DFT results

- slab model of the orthorhombic Pca21 HfO$_2$ (001) surface (free-standing, 6 cation layers), polar axis c, 1×2 cell, with 2 × (OH⁻ added on the positive face and H⁺ added on the negative face), doped with 2 N for O and 1 O vacancy per 52 Å² cell, dopants in the outermost cation layer at the polarization's negative face: r2SCAN+rVV10 (remark: not checked against measurements) solution energy (taking up NH3 and giving off H2O) 2.031 eV per N